First-principles data

gas-phase reaction ScCp2(OSiMe3) → ScCp2 + OSiMe3 / PBE0-D3(BJ) / R(Sc-O_LG) in the reactant, LG = leaving group 1.903 Å / sum of Wiberg-Mayer bond orders to the leaving ligand 0.85 / relaxed force constant of the breaking bond 280 N/m / q_Bader(leaving ligand) in the reactant -0.71 e / unrelaxed electronic dissociation energy 540 kJ/mol
gas-phase reaction Sc(OMe)3 → Sc(OMe)2 + OMe / PBE0-D3(BJ) / R(Sc-O_LG) in the reactant, LG = leaving group 1.870 Å / sum of Wiberg-Mayer bond orders to the leaving ligand 0.89 / relaxed force constant of the breaking bond 346 N/m / q_Bader(leaving ligand) in the reactant -0.70 e / unrelaxed electronic dissociation energy 473 kJ/mol